Calculated properties

According to LDA on r2SCAN+rVV10 geometries, a polar Pca2_1 HfO2(001) slab between the (110) faces of two tungsten electrodes shorted together (8 cation planes thick, bcc W strained to fit the film, abrupt single-domain model, polarization counted from cubic fluorite, polarized from bottom to top, with one O moved from the film's outermost layer into the electrode at the top interface, one per 79 Å², neutral cell) (remark: the same calculation in r2SCAN+rVV10 missed its lab check) has an energy to remove that O from the film and insert it into the electrode of 2.94 eV.